DFT results

When In2Ga5AlP8 (space group P3m1) is calculated with DFT-r2SCAN, the hole conductivity effective mass (directional harmonic mean) is 0.362 m_e.
When cubic magnesium fluorozirconate is calculated with DFT-r2SCAN, the density ρ is 3.000 g/cm^3, the average nearest-neighbor distance is 1.982 Å, the cell parameter a is 7.980 Å and the average nearest-neighbor distance at the 6-coordinate Zr site is 2.012 Å.